r²SCAN-D4//ωB97X-D3(BJ) predicts that the gas-phase dissociative ionization e⁻ + Ni(C2H4)(CO)2 → Ni(C2H4)(CO)⁺ + CO + 2 e⁻ (remark: not checked against measurements; the double hybrid and the other functionals disagree) has an Eth (thermochemical, 0 K) of 9.65 eV.
PBE0-D3(BJ)//ωB97X-D3(BJ) predicts that the gas-phase dissociative ionization e⁻ + GeF4(NMe3) → GeF3(NMe3)⁺ + F + 2 e⁻ (remark: not checked against measurements) has an Eth (thermochemical, 0 K) of 11.43 eV.
CCSD(T)//ωB97X-D3(BJ) gives O⁻ formation via the gas-phase ion-pair process AgO + e → O⁻ + Ag⁺ + e (remark: not checked against measurements) an Eth (thermochemical, 0 K) of 8.09 eV.
CCSD(T)//ωB97X-D3(BJ) predicts that the gas-phase dissociative ionization e⁻ + Si(OH)3(OMe) → Si(OH)3⁺ + OCH3 + 2 e⁻ (remark: not checked against measurements) has an Eth (thermochemical, 0 K) of 12.11 eV.
ωB97M-V//ωB97X-D3(BJ) gives the gas-phase dissociative electron attachment e⁻ + Sn(tBu) → Sn + tBu⁻ (remark: not checked against measurements; an atom's spin-orbit lowering may be too small) an Eth (thermochemical, 0 K) of 1.89 eV.
B2GP-PLYP-D3(BJ)//ωB97X-D3(BJ) gives the gas-phase dissociative electron attachment e⁻ + SiMeCl → SiMe⁻ + Cl (remark: not checked against measurements) an Eth (thermochemical, 0 K) of 3.73 eV.
r²SCAN-D4//ωB97X-D3(BJ) predicts that the gas-phase ion-pair formation e⁻ + MeCp → C6H6⁺ (SMILES CC1=CC=C[C]1) + H⁻ + e⁻ (parent molecule: methylcyclopentadienyl radical) (remark: not checked against measurements; a ground state's spin is unsure) has an Eth (thermochemical, 0 K) of 11.98 eV.
B2GP-PLYP-D3(BJ)//ωB97X-D3(BJ) gives the ionizing collision of an electron with a free WHCl4 molecule producing WHCl3 + Cl⁺ + 2e (remark: not checked against measurements) an Eth (thermochemical, 0 K) of 15.88 eV.
B2GP-PLYP-D3(BJ)//ωB97X-D3(BJ) predicts that the gas-phase dissociative electron attachment e⁻ + NsBu2 → CH3CH2CH(CH3)N⁻ + CH3CHCH2CH3 (parent molecule: di-sec-butylaminyl radical) (remark: not checked against measurements) has an Eth (thermochemical, 0 K) of 2.79 eV.
CCSD(T)//ωB97X-D3(BJ) predicts that the reaction Ru(C2H4)(g) + e⁻ → Ru⁻(g) + C2H4⁺(g) + e⁻ (remark: not checked against measurements; an atom's spin-orbit lowering may be too small) has an Eth (thermochemical, 0 K) of 10.89 eV.
CCSD(T)//ωB97X-D3(BJ) gives the gas-phase dissociative electron attachment e⁻ + CHClBrI → CHBrI⁻ + Cl (remark: not checked against measurements) an Eth (thermochemical, 0 K) of 1.27 eV.
CCSD(T)//ωB97X-D3(BJ) gives the O-loss channel forming RuOF⁻ in DEA to gaseous RuO2F (remark: not checked against measurements; a large triples correction; a ground state's spin is unsure) an Eth (thermochemical, 0 K) of 2.93 eV.